First-principles data

Task: estimate the r2SCAN result for YWMnSi2 (space group I-4m2).
Answer: local magnetic moment on Y -0.11 μB, local magnetic moment on W -0.17 μB, local magnetic moment on Mn 3.11 μB and local magnetic moment on Si -0.04 μB

Task: estimate the r2SCAN result for Pt₅Pd₂Zr (space group I4/mmm).
Answer: d_NN(Pd–Pt) 2.78 angstrom, smallest platinum–platinum separation d_min 2.80 angstrom and d_NN(Zr–Pt) 2.80 angstrom

Q: What does r2SCAN give for AmPaRa₂O₆ (space group Fm-3m)?
A: The average Bader volume per Ra atom is 28.4 Å^3, the average Bader volume per Pa atom is 15.2 Å^3, the average Bader volume per Am atom is 17.1 Å^3 and the average Bader volume per O atom is 15.5 Å^3.

Q: What does r2SCAN+rVV10 give for BiAu₂Sb (space group Pmmn)?
A: The gold 5d occupation number per atom is 9.6, the centroid of the occupied Au 5d PDOS (E_F = 0) is -5.10 eV, the bismuth 6s occupation number per atom is 1.9, the centroid of the occupied Bi 6s PDOS (E_F = 0) is -11.13 eV, the bismuth 6p occupation number per atom is 3.2 and the centroid of the occupied Bi 6p PDOS (E_F = 0) is -3.36 eV.

Task: estimate the r2SCAN result for Y5Zn4In (space group P4/mmm).
Answer: E_f -0.44 eV per atom

Task: estimate the r2SCAN result for Ca6Cu2Zn (space group Immm).
Answer: N_3d(E_F) of Ca in states/(eV·Ca atom) 0.76, N_3d(E_F) of Cu in states/(eV·Cu atom) 0.052 and N_3d(E_F) of Zn in states/(eV·Zn atom) 0.004

Task: estimate the r2SCAN result for Ga₂Pt₄Ca₃ (space group C2/m).
Answer: free-carrier plasma energy without interband screening 4.24 eV, smallest eigenvalue of the unscreened plasma frequency tensor 2.26 eV, first (lowest) plasmon energy 11.62 eV, localised surface plasmon Q factor (−ε_1/ε_2) for 633 nm light 0.54, solar absorptance α_s (opaque) 41 % and visible transmittance T_vis at a film thickness of 10 nm 43 %

Task: estimate the r2SCAN+rVV10 result for C₆H₆O₃ (space group P-1).
Answer: E_f -0.38 eV per atom

Task: estimate the r2SCAN result for Ga₄ScCa₃ (space group P4/mmm).
Answer: L* (CIELAB colour) 81, a* coordinate in CIELAB color space -2, CIELAB yellow-blue coordinate b* 2 and CIELAB chroma C* 3

Q: What does r2SCAN give for In₂Au₈Cr (space group Immm)?
A: The average Bader volume per Cr atom is 11.4 Å^3, the average Bader volume per Au atom is 20.3 Å^3 and the average Bader volume per In atom is 15.2 Å^3.

Q: What does r2SCAN give for Al₉Mg₂Sr₃ (space group Immm)?
A: The reflectivity (450 nm) is 66 %, the reflectivity (550 nm) is 63 %, the reflectivity (633 nm) is 61 % and the reflectivity (650 nm) is 61 %.

Task: estimate the r2SCAN result for Ga₂Sc₆C (space group Fm-3m).
Answer: volume-normalised absorption cross-section of a small spherical particle in water over 400–700 nm 16 μm²/μm³ and volume-normalised absorption cross-section of a small spherical particle in water over 700–1350 nm 4.8 μm²/μm³

Q: What does r2SCAN give for Ba2MgAu3Al4 (space group P-4m2)?
A: The DOS at the Fermi level is 0.57 per eV per atom.

Task: estimate the r2SCAN result for AuAg₄Pd₄ (space group I4/mmm).
Answer: smallest palladium–palladium separation d_min 2.75 angstrom, d_NN(Pd–Ag) 2.81 angstrom and d_NN(Pd–Au) 2.86 angstrom

Q: What does r2SCAN give for BiMg₅Y₆ (space group Immm)?
A: The intraband plasma frequency is 2.51 eV, the r.m.s. Fermi speed is 3.10 ×10⁵ m/s, the ρ_0 × λ is 25.9 ×10⁻¹⁶ Ω m², the smallest principal plasma frequency is 2.02 eV, the plasma frequency along the direction where it is highest is 2.93 eV and the electrical resistivity times electron mean free path (ρ·λ) for transport along the best axis is 19.4 ×10⁻¹⁶ Ω m².

Task: estimate the r2SCAN+U+rVV10 result for C₂H₁₄Mn₂N₂O₁₀P₂ (space group P1).
Answer: nitrogen 2p occupation number per atom 3.8, barycentre of the filled part of the N 2p band referenced to the valence band edge E_v -8.16 eV, hydrogen 1s occupation number per atom 0.5, barycentre of the filled part of the H 1s band referenced to the valence band edge E_v -7.55 eV, manganese 3d occupation number per atom 5.2 and barycentre of the filled part of the Mn 3d band referenced to the valence band edge E_v -2.03 eV